Formula; System; Method; Remark; ΔBE(V 2p3/2) vs. V bonded to O and 3 Cl in VOCl₃(g) [eV]
(101) face of alpha-cristobalite SiO₂ carrying 4.9 hydroxyls per square nanometre as single silanols; "V atom (in Cl3V; bonded to 3 Cl, and to 2 O of the surface) of the adsorbed product of the step O-H* + VCl4 → O-VCl3* + HCl, coverage 0.61 per nm²"; HSE06 ΔSCF on r²SCAN+rVV10 geometries; "not checked against measurements; the product may have lower forms; less sure, as electrons probably drifted into a level that the hole pulls down; about the mean of a spin-split line; less sure for a transition metal in a compound"; -1.88